First-principles data

Calculations on a Si vacancy near the interface of SiO2 on 4H-SiC(1-100) (2.1 Å into the 4H-SiC from interface 2, at a site bonded to 4 C) with HISS (remark: one site in one model; a metastable level in HSE06; the same calculation in HSE06 missed its lab check) yield a transition level above valence band of 4H-SiC (-1/-2) of 3.08 eV.